Computed values

Formula, Space group, System, Theory, Result, expt.
hexagonal Au2TlSb, P-6m2, -, DFT-r2SCAN, magnetic moment 0.0 μB/atom, -
orthorhombic LiSc2O3, Immm, -, DFT-r2SCAN, shear modulus μ 111 GPa; modulus of elasticity in tension 270 GPa, -
NiPt2Al6, P-3m1, -, DFT-PBEsol, formation energy per atom -0.7 eV/atom, -
tetragonal ordered Hf0.5Ti0.5O2, I4_1/amd, -, r2SCAN+U, magnetic moment 0.0 μB/atom, -
monoclinic Ba4HgSi, P2_1/m, -, DFT-r2SCAN, formation energy per atom -0.4 eV/atom, -
cubic La3Cu3Bi2Sb2, I2_13, -, DFT-HSE06, theoretical Eg 0.5 eV, -
wurtzite MgTe, -, -, HSE06+D3, theoretical Eg 3.6 eV, "band gap = 3.49 eV (β, wurtzite, direct)"
monoclinic NbOCl2, C2, (100) surface plane, r2SCAN+rVV10, valence band maximum below the vacuum level 6.3 eV, -
rhombohedral LiVS2, R-3m, -, r2SCAN+rVV10 with independent particles and HSE06's gap, electronic contribution to the relative permittivity at the independent-particle level 10.06; α at λ = 589 nm 40.57 per μm, -
tetragonal Cu3Ag, P4/nmm, -, DFT-r2SCAN, spin polarization of the current (negative for minority spin) 0.00 %; minimum plasma frequency over all directions 8.38 eV; highest Drude plasma frequency along any direction 8.73 eV; product of bulk resistivity and electron mean free path 7.7 10⁻¹⁶ Ω m²; ρλ along the best axis 7.3 10⁻¹⁶ Ω m²; ρλ along the worst axis 8.6 10⁻¹⁶ Ω m², -
trigonal LiCaAlBi2, P3m1, -, DFT-HSE06, magnetic moment 0.0 μB/atom, -
orthorhombic LaTa2O6, Pnma, -, DFT-r2SCAN, "lowest plasma energy ħω_p over all polarisations 0.61 eV; ωp,mid/ωp,max (principal values) 0.26; α_sol (flat surface) 74 %; visible light transmittance of a film 10 nm thick 94 %; −Re(ε)/Im(ε) at a wavelength of 633 nm 0.00; reflectance at 633 nm 6 %", -